Computed values

compound & space group & theory & mean electronic relative permittivity & long-wavelength refractive index (mean over directions) \\
\hline
ThIn$_{2}$F$_{6}$ & P$\bar{6}$2m, #189 & PBEsol & 3.789 & 1.947 \\